Computed values

Q: What does r²SCAN give for an O atom (bonded to 2 In and 2 Ga; 3.55 Å from the defect) at an O vacancy (charge 0; the missing O was bonded to 1 In and 2 Ga; nearest metals Ga at 1.4 Å, Ga at 2.0 Å, In at 2.1 Å, Ga at 3.4 Å and Ga at 3.4 Å) in In-Ga-O in the amorphous phase (In:Ga at. ratio 1:2) (remark: such values missed their lab check; a learned potential made the glass)?
A: The C_Q(¹⁷O) is -3.48 MHz and the electric field gradient asymmetry parameter is 0.12.

Task: estimate the LAK on r2SCAN geometries result for an O atom (bonded to 2 In and 1 Ga; 2.62 Å from the defect) at interstitial H (charge +1; as a hydroxyl; nearest metals Ga at 2.3 Å, Zn at 2.5 Å, Zn at 2.9 Å, In at 3.0 Å and In at 3.1 Å) in amorphous phase of In-Ga-Zn-O with 2:2:1 cation stoichiometry (remark: such values missed their lab check; a learned potential made the glass).
Answer: C_Q(¹⁷O) -3.44 MHz

Q: What does r²SCAN give for an O atom (bonded to 2 In and 1 Ga; 3.27 Å from the defect) at an O vacancy (charge +2; the missing O was bonded to 2 In and 1 Ga; nearest metals In at 2.3 Å, In at 2.3 Å, Ga at 2.4 Å, Zn at 2.6 Å and Zn at 3.4 Å) in amorphous phase of In-Ga-Zn-O with 4:2:3 cation stoichiometry (remark: such values missed their lab check; a learned potential made the glass)?
A: The C_Q(¹⁷O) is 5.49 MHz and the electric field gradient asymmetry parameter is 0.34.

Task: estimate the r2SCAN with semicore states result for an O atom (bonded to 2 In, 1 Ga and 1 Zn at 1.84 to 2.20 Å) in amorphous InGaZnO4 cooled from the melt at 270 K/ps (quenched structure 7, no defects) (remark: such values missed their lab check; a learned potential made the glass).
Answer: C_Q(¹⁷O) 2.98 MHz

Task: estimate the r²SCAN result for an O atom (bonded to 4 Zn at 1.90 to 2.01 Å) in In-Zn-O in the amorphous phase (In:Zn at. ratio 1:5) (quenched structure 1, no defects) (remark: such values missed their lab check; a learned potential made the glass).
Answer: C_Q(¹⁷O) -1.17 MHz and electric field gradient asymmetry parameter 0.88

Task: estimate the HSE06 on r2SCAN geometries result for an O atom (bonded to 1 In, 2 Ga and 1 Zn; 2.86 Å from the defect) at an O vacancy (charge 0; the missing O was bonded to 2 Ga and 1 Zn; nearest metals Ga at 1.4 Å, Ga at 1.7 Å, Zn at 2.0 Å, Zn at 3.0 Å and In at 3.2 Å) in amorphous In-Ga-Zn oxide (In:Ga:Zn = 2:1:2) (remark: such values missed their lab check; a learned potential made the glass).
Answer: C_Q(¹⁷O) 4.08 MHz

Task: estimate the HSE06 on r2SCAN geometries result for an O atom (bonded to 1 Ga and 3 Zn at 1.95 to 2.01 Å) in amorphous phase of In-Ga-Zn-O with 1:1:2 cation stoichiometry (quenched structure 1, no defects) (remark: such values missed their lab check; a learned potential made the glass).
Answer: C_Q(¹⁷O) 2.44 MHz

Q: What does LAK on r2SCAN geometries give for an O atom (bonded to 1 In and 2 Ga at 1.85 to 2.42 Å) in In-Ga-O in the amorphous phase (In:Ga at. ratio 1:5) (quenched structure 1, no defects) (remark: such values missed their lab check; a learned potential made the glass; the sign means little, as η is near 1)?
A: The C_Q(¹⁷O) is -3.23 MHz.

Task: estimate the HSE06 on r2SCAN geometries result for an O atom (bonded to 2 In and 1 Ga; 2.94 Å from the defect) at interstitial H (charge +1; as a hydroxyl; nearest metals Ga at 2.4 Å, In at 2.7 Å, In at 2.8 Å, Ga at 2.9 Å and Zn at 3.0 Å) in amorphous phase of In-Ga-Zn-O with 2:1:1 cation stoichiometry (remark: such values missed their lab check; a learned potential made the glass).
Answer: C_Q(¹⁷O) 5.34 MHz

Task: estimate the HSE06 on r2SCAN geometries result for an O atom (bonded to 3 In and 2 Zn; to 2 In and 2 Zn without the defect; 3.41 Å from the defect) at an O vacancy holding one H (charge +1; as H on metal; the missing O was bonded to 4 In; nearest metals In at 2.1 Å, In at 2.2 Å, In at 2.2 Å, In at 2.4 Å and Zn at 3.5 Å) in In-Zn-O in the amorphous phase (In:Zn at. ratio 1:1) (remark: such values missed their lab check; a learned potential made the glass).
Answer: C_Q(¹⁷O) -2.30 MHz

Q: What does HSE06 on r2SCAN geometries give for an O atom (bonded to 3 Ga and 1 Zn; 2.71 Å from the defect) at an O vacancy (charge +2; the missing O was bonded to 1 In, 1 Ga and 1 Zn; nearest metals Zn at 1.7 Å, Ga at 2.0 Å, In at 2.3 Å, Ga at 2.6 Å and Ga at 2.8 Å) in amorphous phase of In-Ga-Zn-O with 1:3:2 cation stoichiometry (remark: such values missed their lab check; a learned potential made the glass)?
A: The C_Q(¹⁷O) is 2.93 MHz.

Task: estimate the r2SCAN with semicore states result for an O atom (bonded to 4 Ga at 1.84 to 2.28 Å) in amorphous phase of In-Ga-Zn-O with 1:4:1 cation stoichiometry (quenched structure 1, no defects) (remark: such values missed their lab check; a learned potential made the glass).
Answer: C_Q(¹⁷O) 4.35 MHz

Q: What does r²SCAN give for an O atom (bonded to 1 In, 1 Ga and 2 Zn; 3.92 Å from the defect) at an O vacancy (charge +2; the missing O was bonded to 2 In and 1 Zn; nearest metals Zn at 2.0 Å, In at 2.4 Å, In at 2.5 Å, In at 3.4 Å and In at 3.5 Å) in amorphous phase of In-Ga-Zn-O with 5:1:3 cation stoichiometry (remark: such values missed their lab check; a learned potential made the glass; the sign means little, as η is near 1)?
A: The C_Q(¹⁷O) is 3.00 MHz and the electric field gradient asymmetry parameter is 0.94.

Q: What does r²SCAN give for an O atom (bonded to 3 In; 1.85 Å from the defect) at interstitial H (charge +1; as a hydroxyl; nearest metals In at 2.6 Å, Zn at 2.6 Å, In at 2.7 Å, In at 3.1 Å and In at 3.2 Å) in In-Zn-O in the amorphous phase (In:Zn at. ratio 2:1) (remark: such values missed their lab check; a learned potential made the glass; includes a lasting rearrangement of the glass)?
A: The C_Q(¹⁷O) is 4.06 MHz and the electric field gradient asymmetry parameter is 0.62.

Q: What does HSE06 on r2SCAN geometries give for an O atom (bonded to 2 In and 2 Zn; 2.87 Å from the defect) at an O vacancy holding two H (charge 0; as two H on metals; the missing O was bonded to 3 In; nearest metals In at 2.0 Å, In at 2.4 Å, In at 2.5 Å, In at 2.6 Å and In at 3.1 Å) in amorphous phase of In-Ga-Zn-O with 5:1:6 cation stoichiometry (remark: such values missed their lab check; a learned potential made the glass; includes a lasting rearrangement of the glass)?
A: The C_Q(¹⁷O) is -1.41 MHz.

Task: estimate the LAK on r2SCAN geometries result for an O atom (bonded to 3 Ga; 3.17 Å from the defect) at an O vacancy (charge 0; the missing O was bonded to 4 Ga; nearest metals Ga at 1.5 Å, Ga at 1.8 Å, Ga at 2.3 Å, Ga at 2.3 Å and Ga at 3.4 Å) in Ga2O3 (amorphous) (remark: such values missed their lab check; a learned potential made the glass).
Answer: C_Q(¹⁷O) 4.00 MHz

Task: estimate the HSE06 on r2SCAN geometries result for an O atom (bonded to 2 In and 1 Zn at 2.01 to 2.10 Å) in amorphous phase of In-Ga-Zn-O with 3:2:1 cation stoichiometry (quenched structure 2, no defects) (remark: such values missed their lab check; a learned potential made the glass).
Answer: C_Q(¹⁷O) 4.33 MHz

Task: estimate the HSE06 on r2SCAN geometries result for an O atom (bonded to 4 In; 2.34 Å from the defect) at interstitial H (charge -1; as a hydroxyl; nearest metals In at 2.5 Å, In at 2.5 Å, In at 2.6 Å, In at 2.8 Å and In at 2.8 Å) in In2O3 (amorphous) (remark: such values missed their lab check; a learned potential made the glass; it may ionize in a larger cell; metals trap two of the electrons, and in HSE06 such forms are almost never as stable as charge +1; includes a lasting rearrangement of the glass).
Answer: C_Q(¹⁷O) 4.08 MHz

Task: estimate the r2SCAN with semicore states result for an O atom (bonded to 4 In at 2.17 to 2.33 Å) in amorphous phase of In-Ga-Zn-O with 4:1:1 cation stoichiometry (quenched structure 1, no defects) (remark: such values missed their lab check; a learned potential made the glass).
Answer: C_Q(¹⁷O) 2.41 MHz

Q: What does r²SCAN give for an O atom (bonded to 1 In, 1 Ga and 2 Zn; 3.99 Å from the defect) at interstitial H (charge -1; as a hydroxyl; nearest metals Zn at 2.5 Å, Ga at 2.5 Å, In at 2.6 Å, Zn at 2.6 Å and Zn at 2.9 Å) in amorphous In-Ga-Zn oxide (In:Ga:Zn = 1:3:6) (remark: such values missed their lab check; a learned potential made the glass; metals trap two of the electrons, and in HSE06 such forms are almost never as stable as charge +1; includes a lasting rearrangement of the glass)?
A: The C_Q(¹⁷O) is -2.62 MHz and the electric field gradient asymmetry parameter is 0.59.

Task: estimate the LAK on r2SCAN geometries result for an O atom (bonded to 2 In and 1 Ga; 3.16 Å from the defect) at interstitial H (charge +1; as a hydroxyl; nearest metals Ga at 2.4 Å, Zn at 2.7 Å, In at 2.7 Å, Ga at 2.8 Å and In at 3.0 Å) in amorphous In-Ga-Zn oxide (In:Ga:Zn = 1:2:1) (remark: such values missed their lab check; a learned potential made the glass).
Answer: C_Q(¹⁷O) 4.26 MHz

Task: estimate the r²SCAN result for an O atom (bonded to 3 Ga; 3.78 Å from the defect) at an O vacancy holding one H (charge -1; as H on metal; the missing O was bonded to 2 Ga and 1 Zn; nearest metals Ga at 1.9 Å, Zn at 1.9 Å, Ga at 2.4 Å, Zn at 3.2 Å and Ga at 3.3 Å) in amorphous Ga-Zn oxide (Ga:Zn = 1:1) (remark: such values missed their lab check; a learned potential made the glass; metals trap two of the electrons, and in HSE06 such forms are almost never as stable as charge +1).
Answer: C_Q(¹⁷O) 6.04 MHz and electric field gradient asymmetry parameter 0.46

Task: estimate the HSE06 on r2SCAN geometries result for an O atom (bonded to 3 In and 1 Zn; 2.97 Å from the defect) at an O vacancy (charge +2; the missing O was bonded to 3 In and 2 Zn; nearest metals Zn at 2.2 Å, In at 2.4 Å, In at 2.4 Å, Zn at 2.4 Å and In at 2.6 Å) in In-Zn-O in the amorphous phase (In:Zn at. ratio 1:2) (remark: such values missed their lab check; a learned potential made the glass).
Answer: C_Q(¹⁷O) 1.45 MHz

Q: What does r²SCAN give for an O atom (bonded to 2 Ga; 2.91 Å from the defect) at an O vacancy holding one H (charge -1; as H on metal; the missing O was bonded to 3 Ga; nearest metals Ga at 1.8 Å, Ga at 2.4 Å, Ga at 2.5 Å, Ga at 2.6 Å and Zn at 3.0 Å) in Ga-Zn-O in the amorphous phase (Ga:Zn at. ratio 2:1) (remark: such values missed their lab check; a learned potential made the glass; metals trap two of the electrons, and in HSE06 such forms are almost never as stable as charge +1)?
A: The C_Q(¹⁷O) is -5.18 MHz and the electric field gradient asymmetry parameter is 0.84.